Task: estimate the TM result for K3LuH2F4 (#12) (in the unit cell of K3ScH2F4).
Answer: computed band gap 4.36 eV

Task: estimate the B1WC result for Ga5AlP2Sb4 (#5).
Answer: computed band gap 1.24 eV

Q: What does hybrid DFT (HSE06) give for ScU3Cu8Si8 (#107)?
A: The computed band gap is 0.00 eV.

Task: estimate the HSE06+D3 result for C4H5N3O2 (P1) (-1.5% uniaxial strain along [100]).
Answer: computed band gap 3.41 eV

Task: estimate the hybrid DFT (HSE06) result for La2Hf2SiO9 (C2/m) (on the lattice of La2Ti2SiO9).
Answer: computed band gap 5.57 eV

Q: What does HISS+SOC give for Nb16CuPt (#65)?
A: The computed band gap is 0.00 eV.

Q: What does r2SCAN+rVV10 give for Sn2TiTe2Se4 (C2/m)?
A: The computed band gap is 0.00 eV.

Q: What does PBEsol+DMFT give for Sc2CoSnGe (#12)?
A: The computed band gap is 0.00 eV.

Q: What does DFT (PBEsol) give for CsErS2 (#166)?
A: The computed band gap is 0.15 eV.

Task: estimate the AM05 result for B2 CaO.
Answer: computed band gap 2.71 eV
Experiment gives CaO (Fm-3m) a band gap of 7.03 eV.

Task: estimate the hybrid DFT (HSE06) result for Y6WS12 (#148).
Answer: computed band gap 1.27 eV

Q: What does hybrid DFT (HSE06) give for Pb2LiCuS2F2 (#115) ((001)-plane biaxial strain: -3.6%, cell clamped out of plane)?
A: The computed band gap is 2.17 eV.

Task: estimate the HISS result for Sr2ZrNi3Sb4 (#115).
Answer: computed band gap 0.00 eV

Task: estimate the DFT (PBEsol) result for Hf5Ge3 (#193) (16 GPa).
Answer: computed band gap 0.00 eV
Experimentally, Hf5Ge3 (P63/mcm) at ambient pressure has a band gap of 0 eV (metallic, no gap).

Task: estimate the hybrid DFT (HSE06) result for stannite Cu2HgGeS4 (+2% axial strain along [100] at fixed cross-section).
Answer: computed band gap 1.09 eV
Experiment gives unstrained Cu2HgGeS4 (high-temperature orthorhombic, Pmn21) a band gap of 1.6 eV.

Task: estimate the hybrid DFT (HSE06) result for Hg3Zn4Te7 (#160) (R3m chemical order, 29% hetero-pairs).
Answer: computed band gap 0.76 eV

Q: What does GW (G₀W₀@r2SCAN) give for Al4CO4 (Cmc21) (+6.75% shear strain between [010] and [100])?
A: The computed band gap is 5.96 eV.

Q: What does DFT (PBEsol) give for BeCdHgSe3 (#156) ((0001)-plane biaxial strain: +1%, cell clamped out of plane)?
A: The computed band gap is 0.26 eV.

Q: What does DFT (r2SCAN) give for scheelite SrWO4?
A: The computed band gap is 4.85 eV.

Task: estimate the hybrid DFT (HSE06) result for CrZn (#129).
Answer: computed band gap 0.00 eV

Task: estimate the PBEsol+DMFT result for CoAg (#166) (under biaxial strain of +0.8% in the (0001) plane).
Answer: computed band gap 0.00 eV

Q: What does DFT (PBEsol) give for Ru2PdNi3GeSi2 (Ama2) (at 3 GPa)?
A: The computed band gap is 0.00 eV.

Task: estimate the DFT-LDA result for Sb2Se2Te (R-3m).
Answer: computed band gap 0.00 eV

Task: estimate the r2SCAN0 result for BeMg3Se2Te2 (#25).
Answer: computed band gap 3.84 eV